Computed values

formula; symmetry; case; theory; remark; result; lab value
U2Pt2In; P4/mbm; -; HSE06; "not the ground state; doubtful: it includes the strain energy of another functional's geometry"; energy of formation -1.1 eV per atom; -
Mn3Pt2Fe3; R-3m; -; MACE-MPA-0 (machine-learned potential); not the ground state; "elastic constant C44 34.62 GPa; Poisson's ratio (Hill average) 0.405; longitudinal speed of sound in a polycrystal 4.370 km/s; transverse speed of sound in a polycrystal 1.747 km/s; elastic Debye temperature 247.5 K"; -
Hf2MoSiC4; P3m1; P3m1 chemical order, 40% hetero-pairs; HSE06; -; calculated band gap 0.0 eV; -
AgSn4; Ccce; -; SevenNet-l3i5 (machine-learned potential); -; energy of formation 0.0 eV per atom; -
InAl5SbAs5; Pmm2; -; SevenNet-l3i5+D3(BJ) (machine-learned potential); -; volume 25 Å³ per atom; -
NbAu3Zn2; P4/mmm; -; r²SCAN; -; volume 16 Å³ per atom; -
MnBiO3; Pm-3m; -; LDA; -; "density of states within about 0.2 eV of the Fermi level 0.321 states/eV per atom; spin polarisation near the Fermi level -34.32 %; largest spin moment on one atom 3.225 μB"; MnBiO3 (monoclinic perovskite, C2): ordered moment = 3.2 μB (for Mn, 20 K, neutron powder diffraction)
Fe5Cu2Ni; R-3m; -; PBEsol; -; "density of states within about 0.2 eV of the Fermi level 1.243 states/eV per atom; spin polarisation near the Fermi level -73.73 %; largest spin moment on one atom 2.610 μB"; -
Ti4N3; I4/mmm; -; r²SCAN; -; density of states within about 0.2 eV of the Fermi level 0.530 states/eV per atom; -
Sc4CSeS2; P-1; -; HSE06; doubtful: it includes the strain energy of another functional's geometry; energy relative to the Cmmm order 31.86 meV/atom; -
ZrTa2Fe3; P4/mmm; +2.4% biaxial strain in the (001) plane; SCAN; -; "density of states within about 0.2 eV of the Fermi level 0.610 states/eV per atom; spin polarisation near the Fermi level 54.15 %; largest spin moment on one atom 1.423 μB"; -
MgHgZn3S5; Imm2; -; PET-MAD-S 1.6 (machine-learned potential); -; volume 21 Å³ per atom; -
BaSiBr6; Fm-3m; -; PBEsol; doubtful; hole mass (harmonic mean over directions) 1.902 m_e; -
C6H5N3OS; P21; pressurized to 4 GPa; r²SCAN+D3(BJ); -; "lattice constant a 7.522 Å; lattice constant b 3.393 Å; lattice constant c 11.04 Å; density 1.988 g/cm³; mean distance to the nearest neighbour 1.217 Å; shortest distance from S to its first shell of neighbours 1.628 Å"; -
RhBiSe; P213; ε_biax = +2% in the (111) plane; HSE06; -; "lattice constant a 6.344 Å; density 10.18 g/cm³; mean distance to the nearest neighbour 2.599 Å; shortest distance from Se to its first shell of neighbours 2.542 Å; longest distance from Se to its first shell of neighbours 2.750 Å; strain normal to the (111) plane -1.570 %"; unstrained RhBiSe (pyrite type, P213): a = 6.283 Å (298 K, ordered), density = 10.47 g/cm³ (298 K, ordered, X-ray density)
Ga2InP2As; Pmm2; -; TM; doubtful: it includes the strain energy of another functional's geometry; energy of formation -0.3 eV per atom; -
PtCuPTe2; Cmc21; -; PBEsol; -; lowest optical phonon at the zone centre (negative if imaginary) 49.62 cm⁻¹; -
Bi2LaGaO6; R3; -; HSE06; -; "onset of strong absorption (10 per μm) 4.425 eV; reflectance at 589 nm 14.41 %; refractive index at 589 nm 2.224; extinction coefficient at 589 nm 0.000; refractive index at 193 nm 2.368; extinction coefficient at 193 nm 1.266"; -
K2PdBr6; R-3; -; HSE06+D3(BJ); -; calculated band gap 1.4 eV; -
BaAu2Si; P63/mmc; -; MACE-MPA-0 (machine-learned potential); -; volume 25 Å³ per atom; -
SrMg2Co4Si4; I-42m; pressurized to 5 GPa; PBEsol+DMFT; -; calculated band gap 0.0 eV; -
NiAs-type NbS; -; under uniaxial strain of -2.25% in the [11-20] direction; r²SCAN; -; "lattice constant a 3.302 Å; lattice constant c 6.670 Å; density 6.699 g/cm³; mean distance to the nearest neighbour 2.520 Å; shortest distance from Nb to its first shell of neighbours 2.520 Å; longest distance from Nb to its first shell of neighbours 2.524 Å"; unstrained NbS (NiAs type, P63/mmc): a = 3.32, c = 6.46 Å (with excess S, X-ray powder diffraction)
Pt6HfGe4; P-6m2; -; HSE06; -; volume 16 Å³ per atom; -
C6Br4O6Ru2; C2/m; pressurized to 4 GPa; GW (G0W0 from HSE06); -; calculated smallest direct gap 4.815 eV; -